DFT results

Task: estimate the PBEsol result for S substituting for I in CsH2I [Pmmn] (1 in 8).
Answer: net spin magnetization integrated over the cell 1 μ_B and maximum local spin moment 0.426 μ_B

Q: What does optB88-vdW give for substitutional vanadium on the Mo site in MoCuAl4 [P4/mmm] (1/4 substitution) (remark: doubtful)?
A: The net spin magnetization integrated over the cell is 0.857 μ_B.

Q: What does LDA give for substitutional Pb on the Al site (PbAl) (site 1 of 2) in CaAl2O4 [P21/m] (1/8 substitution)?
A: The net spin magnetization integrated over the cell is 0.963 μ_B and the maximum local spin moment is 0.419 μ_B.

Task: estimate the sX-LDA result for Bi substituting for Ca in a sheet of CaMgSbI (1 in 8) (remark: doubtful).
Answer: net spin magnetization integrated over the cell 0.500 μ_B and maximum local spin moment 0.174 μ_B

Q: What does PBEsol+SOC give for substitutional Cd on the Ge site (CdGe) in quartz-type GeO2 (1/9 substitution)?
A: The net spin magnetization integrated over the cell is 1.998 μ_B, the maximum local spin moment is 0.550 μ_B and the maximum magnitude of the site-projected orbital moment is 0.018 μ_B.

Q: What does PBEsol give for a neutral Ni vacancy defect (VNi) in Na2NiO2 [Cmc21] (30-atom simulation cell)?
A: The net spin magnetization integrated over the cell is 2 μ_B and the maximum local spin moment is 0.441 μ_B.

Q: What does BLYP give for a neutral Ba vacancy defect (VBa) (site 2 of 2) in Ba3HfFe2O9 [P-3m1] (30-atom simulation cell)?
A: The net spin magnetization integrated over the cell is 14 μ_B and the maximum local spin moment is 3.054 μ_B.

Task: estimate the LDA result for a neutral C vacancy defect (VC) (2-fold site) in PbC4O4 [I41/amd] (36-atom simulation cell).
Answer: net spin magnetization integrated over the cell 2 μ_B and maximum local spin moment 1.292 μ_B